{"formula": "Au4SiP8", "sg": "I41/a", "xc": "r²SCAN with spin–orbit coupling", "spin splitting of the valence band [meV]": 0.00, "k-linear spin-splitting coefficient of the valence band [eV Å]": 0.00, "CB spin splitting [meV]": 0.00, "spin-splitting strength α in the conduction band [eV Å]": 0.00}
{"formula": "Ir2Se3", "sg": "R-3c", "xc": "r²SCAN with spin–orbit coupling", "spin splitting of the valence band [meV]": 0.00, "k-linear spin-splitting coefficient of the valence band [eV Å]": 0.00, "CB spin splitting [meV]": 0.00, "spin-splitting strength α in the conduction band [eV Å]": 0.00}
{"formula": "SrCa5P4", "sg": "C2/m", "xc": "r²SCAN with spin–orbit coupling", "spin splitting of the valence band [meV]": 0.00, "k-linear spin-splitting coefficient of the valence band [eV Å]": 0.00, "CB spin splitting [meV]": 0.00, "spin-splitting strength α in the conduction band [eV Å]": 0.00}
{"formula": "RaLa2ZnO5", "sg": "I4/mcm", "xc": "r²SCAN with spin–orbit coupling", "spin splitting of the valence band [meV]": 0.00, "k-linear spin-splitting coefficient of the valence band [eV Å]": 0.00, "CB spin splitting [meV]": 0.00, "spin-splitting strength α in the conduction band [eV Å]": 0.00}